With RPBE on r2SCAN geometries, we obtain for substitutional Ag on the Ni site in amorphous Ni50Zr50 (mean over sites) (remark: not checked against measurements; a learned potential made the glass; only 1 site gave a value; sites were chosen for an easy hop of the host's atom) a binding energy of the solute–V_Ni pair at neighbouring sites (positive = bound) of -0.16 eV and an activation barrier for a jump into an adjacent vacant Ni site of 0.22 eV.